Computed values

At the r2SCAN level, La2Pd3Ga4Si (#115) shows a plasma frequency of 4.07 eV, a root mean square (RMS) electron velocity on the Fermi surface of 4.62 ×10⁵ m/s, a product of resistivity and mean free path of 15.0 ×10⁻¹⁶ Ω m², a minimum plasma energy ħω_p of 2.30 eV, a highest plasma frequency ωp in any direction of 4.71 eV and a ρλ along the most favorable axis of 11.5 ×10⁻¹⁶ Ω m². At the r2SCAN level, Cr3Mn5 (#65) shows an ε2 at 0.5 eV excluding the intraband (Drude) term of 52, an ε2 at 0.75 eV excluding the intraband (Drude) term of 36, an ε2 at 1 eV excluding the intraband (Drude) term of 16, an ε2 at 1.25 eV excluding the intraband (Drude) term of 8.8, an ε2 at 1.5 eV excluding the intraband (Drude) term of 8.4 and an ε2 at 2 eV excluding the intraband (Drude) term of 6.8.